Calculations on H2O adsorbed on a full inhibitor layer of acetic acid (bound by AcOH → C2H3O2* + ½ H2; 7.4 per nm²) on bare W(110) slab (lateral cell area: 1.48 nm²) with r2SCAN+rVV10 yield a supercell dipole moment change due to adsorption, positive when the positive end points to the vacuum of -0.22 e Å, a Φ(with adsorbate) − Φ(without adsorbate) of 0.27 eV, a zero-point energy (ZPE) contribution to the adsorption energy of 0.10 eV and an entropy change on adsorption (harmonic approximation, 250 °C, 1 bar) of -138 J/(mol K).
With r2SCAN+rVV10, we obtain for dichlorodimethylsilane adsorbed on methylated amorphous SiO2 (a model of SiOCH), with 2.8 Si-CH3 and 1.4 OH per nm² (1.45 nm² cell) (remark: one patch of a glass that a learned potential made; the slab may have a lower form) a supercell dipole moment change due to adsorption, positive when the positive end points to the vacuum of -0.22 e Å, a zero-point energy (ZPE) contribution to the adsorption energy of 0.02 eV and an entropy change on adsorption (harmonic approximation, 250 °C, 1 bar) of -159 J/(mol K).
With r2SCAN+rVV10, we obtain for (ethylcyclopentadienyl)(pyrrolyl)ruthenium adsorbed on bare Mo(110) slab (lateral cell area: 1.12 nm²) (remark: the adsorbed molecule has a nearly broken bond) a supercell dipole moment change due to adsorption, positive when the positive end points to the vacuum of 0.71 e Å, a Φ(with adsorbate) − Φ(without adsorbate) of -1.19 eV, a zero-point energy (ZPE) contribution to the adsorption energy of -0.22 eV and an entropy change on adsorption (harmonic approximation, 250 °C, 1 bar) of -195 J/(mol K).
With r2SCAN+rVV10, we obtain for octylphosphonic acid adsorbed on amorphous Al2O3 with 7.2×10¹⁴ OH/cm² (lateral cell area: 2.22 nm²) (remark: includes a surface proton's move; one patch of a glass that a learned potential made; the slab has a lower form) a supercell dipole moment change due to adsorption, positive when the positive end points to the vacuum of 0.34 e Å, a zero-point energy (ZPE) contribution to the adsorption energy of 0.09 eV and an entropy change on adsorption (harmonic approximation, 250 °C, 1 bar) of -282 J/(mol K).
With r2SCAN+rVV10, we obtain for aniline adsorbed on a-Si3N4 with 4.3 NH2/nm² and 4.3 NH/nm² (lateral cell area: 1.16 nm²) (remark: one patch of a glass that a learned potential made; the reference surface relaxed to a lower form; the slab has a lower form) a supercell dipole moment change due to adsorption, positive when the positive end points to the vacuum of -0.28 e Å, a zero-point energy (ZPE) contribution to the adsorption energy of 0.04 eV and an entropy change on adsorption (harmonic approximation, 250 °C, 1 bar) of -172 J/(mol K).
With r2SCAN+rVV10, we obtain for 3-hexyne adsorbed on amorphous HfO2 with 6.7×10¹⁴ OH/cm² (lateral cell area: 1.19 nm²) (remark: one patch of a glass that a learned potential made) a supercell dipole moment change due to adsorption, positive when the positive end points to the vacuum of 0.13 e Å, a zero-point energy (ZPE) contribution to the adsorption energy of 0.03 eV and an entropy change on adsorption (harmonic approximation, 250 °C, 1 bar) of -168 J/(mol K).
Calculations on (dimethylamino)trimethylsilane adsorbed on bare WC(0001), ending in W (lateral cell area: 0.88 nm²) with r2SCAN+rVV10 (remark: a lower, reacted state exists) yield a supercell dipole moment change due to adsorption, positive when the positive end points to the vacuum of 0.79 e Å, a Φ(with adsorbate) − Φ(without adsorbate) of -1.64 eV, a zero-point energy (ZPE) contribution to the adsorption energy of 0.00 eV and an entropy change on adsorption (harmonic approximation, 250 °C, 1 bar) of -213 J/(mol K).
With r2SCAN+rVV10, we obtain for pivalic acid adsorbed on TiN (100), bare (lateral cell area: 1.16 nm²) a supercell dipole moment change due to adsorption, positive when the positive end points to the vacuum of 0.21 e Å, a Φ(with adsorbate) − Φ(without adsorbate) of -0.34 eV, a zero-point energy (ZPE) contribution to the adsorption energy of -0.04 eV and an entropy change on adsorption (harmonic approximation, 250 °C, 1 bar) of -186 J/(mol K).
With r2SCAN+rVV10, we obtain for (benzene)(1,3-cyclohexadiene)ruthenium adsorbed on amorphous MoO3 with 4.1 × 10¹⁴ OH/cm² (model of Mo native oxide) (lateral cell area: 1.46 nm²) (remark: one patch of a glass that a learned potential made) a supercell dipole moment change due to adsorption, positive when the positive end points to the vacuum of 1.58 e Å, a zero-point energy (ZPE) contribution to the adsorption energy of 0.10 eV and an entropy change on adsorption (harmonic approximation, 250 °C, 1 bar) of -199 J/(mol K).
With r2SCAN+rVV10, we obtain for 1-hexene adsorbed on bare Ru(0001) slab (lateral cell area: 1.01 nm²) a supercell dipole moment change due to adsorption, positive when the positive end points to the vacuum of 0.59 e Å, a Φ(with adsorbate) − Φ(without adsorbate) of -1.08 eV, a zero-point energy (ZPE) contribution to the adsorption energy of -0.10 eV and an entropy change on adsorption (harmonic approximation, 250 °C, 1 bar) of -213 J/(mol K).
With r2SCAN+rVV10, we obtain for H2 adsorbed on bare Rh(111) slab (lateral cell area: 0.99 nm²) (remark: r2SCAN+rVV10's magnetism here may be an artefact; the adsorbed molecule has a nearly broken bond) a supercell dipole moment change due to adsorption, positive when the positive end points to the vacuum of 0.10 e Å, a Φ(with adsorbate) − Φ(without adsorbate) of -0.19 eV, a zero-point energy (ZPE) contribution to the adsorption energy of 0.06 eV and an entropy change on adsorption (harmonic approximation, 250 °C, 1 bar) of -98 J/(mol K).
Calculations on (cyclopentadienyl)tris(dimethylamido)hafnium adsorbed on bare C54 TiSi2(001) surface (lateral cell area: 1.57 nm²) with r2SCAN+rVV10 (remark: the adsorbed molecule has a nearly broken bond; the slab has a lower form) yield a supercell dipole moment change due to adsorption, positive when the positive end points to the vacuum of 0.40 e Å, a Φ(with adsorbate) − Φ(without adsorbate) of -0.49 eV, a zero-point energy (ZPE) contribution to the adsorption energy of 0.03 eV and an entropy change on adsorption (harmonic approximation, 250 °C, 1 bar) of -271 J/(mol K).
Calculations on dichlorobis(cyclopentadienyl)hafnium adsorbed on amorphous WO3 with an OH density of 4.1 nm⁻², as a model of native W oxide (lateral cell area: 1.46 nm²) with r2SCAN+rVV10 (remark: one patch of a glass that a learned potential made) yield a supercell dipole moment change due to adsorption, positive when the positive end points to the vacuum of 0.94 e Å, a zero-point energy (ZPE) contribution to the adsorption energy of 0.01 eV and an entropy change on adsorption (harmonic approximation, 250 °C, 1 bar) of -192 J/(mol K).
With r2SCAN+rVV10, we obtain for methoxo(methyl)bis(methylcyclopentadienyl)hafnium adsorbed on (3 NH2 + 1 NH3) per 4 top Al atoms on AlN(0001) (lateral cell area: 1.00 nm²) (remark: the polar slab has an unscreened field) a supercell dipole moment change due to adsorption, positive when the positive end points to the vacuum of -0.30 e Å, a zero-point energy (ZPE) contribution to the adsorption energy of 0.01 eV and an entropy change on adsorption (harmonic approximation, 250 °C, 1 bar) of -196 J/(mol K).
Calculations on tetrakis(ethylmethylamido)hafnium adsorbed on bare Cu(100) slab (lateral cell area: 1.01 nm²) with r2SCAN+rVV10 (remark: crowded by its periodic images) yield a supercell dipole moment change due to adsorption, positive when the positive end points to the vacuum of 0.80 e Å, a Φ(with adsorbate) − Φ(without adsorbate) of -1.47 eV, a zero-point energy (ZPE) contribution to the adsorption energy of 0.04 eV and an entropy change on adsorption (harmonic approximation, 250 °C, 1 bar) of -285 J/(mol K).
With r2SCAN+rVV10, we obtain for tetrakis(ethylmethylamido)hafnium adsorbed on amorphous Ta2O5 with 4.7×10¹⁴ OH/cm² (lateral cell area: 1.27 nm²) (remark: crowded by its periodic images; one patch of a glass that a learned potential made; the slab has a lower form) a supercell dipole moment change due to adsorption, positive when the positive end points to the vacuum of 0.21 e Å, a zero-point energy (ZPE) contribution to the adsorption energy of 0.15 eV and an entropy change on adsorption (harmonic approximation, 250 °C, 1 bar) of -276 J/(mol K).